According to r2SCAN+rVV10, Li2WSiN4 (space group I-42m, tetragonal) (face: (0 0 1)) has a proportion of the equilibrium crystal habit covered by {001} faces of 25 %.
According to r2SCAN+rVV10, LiPdH (space group P4/mmm, tetragonal) (face: (0 0 1)) (remark: with most of the surface rearranged) has a proportion of the equilibrium crystal habit covered by {001} faces of 10 %.
At the r2SCAN level, ordered Sr0.5Ca0.5HoSbSe (space group I4/mmm, tetragonal) (face: (0 0 1)) shows a proportion of the equilibrium crystal habit covered by {001} faces of 40 %.
At the r2SCAN level, vanadium dioxide(R) (face: (0 0 1)) shows a proportion of the equilibrium crystal habit covered by {001} faces of 0.0 %.
According to r2SCAN, PrRuGe (space group P4/nmm, tetragonal) (face: (0 0 1)) has a proportion of the equilibrium crystal habit covered by {001} faces of 49 %.
According to r2SCAN+rVV10, RhIr(CN)4 (space group I4/m, tetragonal) (face: (0 0 1)) (remark: with most of the surface rearranged) has a proportion of the equilibrium crystal habit covered by {001} faces of 48 %.
At the r2SCAN+rVV10 level, Ag2ZnSiSe4 (space group I-4) (face: (0 0 1)) shows a proportion of the equilibrium crystal habit covered by {001} faces of 1 %.